First-principles data

Within rev-vdW-DF2//r²SCAN+rVV10, the etch step *NbOF + *F → NbOF2(g) (the Nb is an adatom, and takes F from the terrace) on Nb(110) with 7.3 F per nm² on its terrace (1.23 nm² cell) (remark: not checked against measurements; its electronic state is in doubt; the open-shell product is less sure) is found to have a desorption energy of the gaseous reaction product of 3.83 eV.
Within RPBE//r²SCAN+rVV10, the reaction O-Co(C5H5)* + NH3 → O-Co(NH2)* + CpH (co-reactant's ligand exchange; following O-H* + CoCp2 → O-Co(C5H5)* + CpH; the grafted Co is bonded to one O and one OH of the surface) on low-cristobalite SiO2(101) with 4.9 single silanol groups per square nanometre (periodic surface cell, 1.63 nm²) (remark: not checked against measurements; the reference surface isn't in its lowest form) is found to have an energy cost of desorbing the gaseous product from the surface of 0.48 eV.
The etch step (*Ge)2(*GeH)Ge(SH) + HF(g) + HF(g) → (*Ge)(*GeH)GeF(SH) + *GeH + HF(g) (HF breaking the Ge-Ge back bond, with a second HF as the proton's relay) on SH/H-terminated Ge(100)-(2×1), one SH and one H per dimer, with the SH groups all on one side of the row (initial geometry of the site Ge: Ge–S 2.26 Å, Ge–Ge 2.45, 2.46 and 2.50 Å, 1.28 nm² in-plane cell) was studied in ωB97M-V//r²SCAN+rVV10 (remark: not checked against measurements; a better way to the gas may need less), where its desorption energy of the gaseous reaction product equals 0.48 eV.
The ligand transfer F* + SiHCl(CH3)2 → H* + SiFCl(CH3)2, which hands H to a top Al atom (originally bonded to 4 F and 2 O) on amorphous AlOF (a-AlOF) (1.39 nm^2 surface supercell) was studied in ωB97M-V//r²SCAN+rVV10 (remark: not checked against measurements; includes a rearrangement after desorption; one site of one small amorphous model; the starting site has a lower form), where its desorption energy of the gaseous reaction product equals -0.08 eV.
The reaction Ga(C2H5)2* → GaC2H5* + H* + C2H4(g) (β-hydride elimination; the group's β H atom goes to a surface As atom that is two bonds from its site) at a threefold atom at the trench's edge and the dimer atom that it bears (Ga-H and As-Ga(C2H5)2) on otherwise clean GaAs(001)-β2(2×4) (2.55 nm² cell) was studied in RPBE//r²SCAN+rVV10 (remark: not checked against measurements), where its energy cost of desorbing the gaseous product from the surface equals 0.06 eV.
Within rev-vdW-DF2//r²SCAN+rVV10, the etch step *Ru + *OH + HCl(g) → *Ru-Cl + H2O(g) (HCl turning OH into H2O; once the site has reacted with 1 HCl) on pristine RuO2(110) surface (1.18 nm^2 surface supercell) (remark: not checked against measurements; a better way to the gas may need less; its electronic state is in doubt; r2SCAN+rVV10's magnetism here may be an artefact) is found to have a desorption energy of the gaseous reaction product of 2.23 eV.
The etch step *OH + *OH → *O + H2O(g) (H2O forming from OH and a neighbouring OH; once the site has reacted with 2 HBr) on hexagonal La2O3, clean (0001) surface (supercell cross-section 1.20 nm²) was studied in HSE06-D3(BJ)//r²SCAN+rVV10 (remark: not checked against measurements; includes a rearrangement after desorption; the product is barely a minimum), where its energy required to desorb the volatile reaction product equals 0.47 eV.
Within rev-vdW-DF2//r²SCAN+rVV10, the etch step *AlF2 + *O + HF(g) + H2O(g) → *AlF2-F + *O-H + H2O(g) (HF splitting its H-F bond over AlF2 and O, with H2O as the proton's relay) on alpha-Al2O3(0001) bearing 5.1 terminal F/nm² and 5.1 bridging F/nm² after fluorination (supercell cross-section 1.37 nm²) (remark: not checked against measurements; a better way to the gas may need less; other bonds change too; the product isn't quite the equation's) is found to have an energy required to desorb the volatile reaction product of 1.09 eV.
Within HSE06-D3(BJ)//r²SCAN+rVV10, the etch step (*Si)2(*SiH)Si• + Cl2(g) → (*Si)2(*SiH)SiCl + Cl(g) (the dangling bond taking Cl from Cl2) on Si(100)-(2×1):H with one H per dimer atom (supercell cross-section 1.18 nm²) (remark: not checked against measurements; other bonds change too) is found to have an energy required to desorb the volatile reaction product of 1.90 eV.
Within RPBE//r²SCAN+rVV10, the etch step (*N)2(*NH)Si(NH2) + HF(g) + HF(g) → (*N)(*NH)SiF(NH2) + *NH + HF(g) (HF breaking the Si-N back bond (to *N), with a second HF as the proton's relay) on β-Si3N4(0001) terminated with 6.0 NH2/nm² and 6.0 NH/nm² (1.50 nm^2 surface supercell) (remark: not checked against measurements; a better way to the gas may need less) is found to have a desorption energy of the gaseous reaction product of 0.09 eV.
The reaction N-H* + N-Ta(NH2)4* → (N)2Ta(NH2)3* + NH3 (condensation; following N-H* + TaCl5 → N-TaCl4* + HCl and then N-TaCl4* + NH3 → N-TaCl3(NH2)* + HCl and then N-TaCl3(NH2)* + NH3 → N-TaCl2(NH2)2* + HCl and then N-TaCl2(NH2)2* + NH3 → N-TaCl(NH2)3* + HCl and then N-TaCl(NH2)3* + NH3 → N-Ta(NH2)4* + HCl; the grafted Ta is bonded to one N of the surface) on AlN(10-10), with one NH2 on each top Al and one H on each top N (0.93 nm² cell) was studied in rev-vdW-DF2//r²SCAN+rVV10 (remark: not checked against measurements; a surface group had already gained or lost an atom, unlike in the equation; the starting fragment isn't quite the equation's), where its energy cost of desorbing the gaseous product from the surface equals 0.90 eV.
The etch step *Co + *F → CoF(g) (the Co is an adatom, and takes F from the terrace) on Co(0001) with 1.2 F per nm² on its terrace (0.84 nm² cell) was studied in RPBE//r²SCAN+rVV10 (remark: not checked against measurements; its electronic state is in doubt; the open-shell product is less sure), where its energy to desorb the gaseous product from its lowest-energy adsorbed form found equals 3.26 eV.